DFT results

Compound; System; Method; Remark; Result
amorphous SiO2 slab with 4.1 Si-bound CH3 groups per nm² of surface; etch step (*O)3Si(CH3) + HF(g) + NH3(g) → (*O)2SiF(CH3) + *OH + NH3(g) (HF breaking the Si-O back bond, with NH3 as the proton's relay), Si site with initial Si-O bond lengths of 1.61, 1.64 and 1.66 Å and Si-C of 1.84 Å, cleavage of the 1.66 Å bond, 1.45 nm² surface cell; HSE06-D3(BJ)//r2SCAN+rVV10; "may include the release of crowding strain; one patch of a glass that a learned potential made; one site of one small amorphous model"; "theoretical electronic gap of the thin product slab (surface states included, no gas-phase products present) 6.69 eV; highest occupied energy level of the slab relative to vacuum after the reaction step and removal of any gaseous product -7.77 eV; E_LUMO − E_vac of the slab (after the step, any gaseous product desorbed) -1.08 eV"
H-saturated Si(100)-2×1 (two H per dimer, one on each Si); "reaction Si-H* + Si2Cl6 → Si-Cl* + SiH(SiCl3)Cl2 (ligand's swap with surface hydrogen; SiCl3 = trichlorosilyl), slab area 1.18 nm² per cell"; HSE06-D3(BJ)//r2SCAN+rVV10; its k-points omit Γ, so the gap may be too wide; "theoretical thin-slab band gap with surface states for the starting surface 2.12 eV; ε_HOMO of the starting slab relative to the vacuum level -5.50 eV; slab LUMO energy relative to vacuum before the reaction step -3.38 eV; theoretical thin-slab band gap including surface states at the transition state 1.94 eV; theoretical final-state band gap E_g of the thin slab (with surface states, without any gas-phase product) 2.10 eV; slab HOMO energy vs. vacuum after reaction (any gas-phase product removed) -5.72 eV"